DFT results

| Compound | System | Functional | Remark | Zn 2p3/2 core-level binding energy (CLBE, from the surface's pre-adsorption vacuum level, aligned to one measured peak) [eV] |
|---|---|---|---|---|
| hydroxylated wurtzite ZnO(0001), with 5.6 bridging OH per nm² | surface Zn atom (bonded to 4 O; 1.3 Å below the adsorbate-free surface's top heavy atom; one of 4 alike) beside intact adsorbed C2H4, coverage 0.92 per nm² | r²SCAN ΔSCF on r²SCAN+rVV10 geometries | the slab has an unscreened polarization field; the slab's own field lowers the top's lines by roughly 0.2 eV against the substrate's; its calibration, in a metal, may not carry over; a bond of the surface opens | 1024.48 |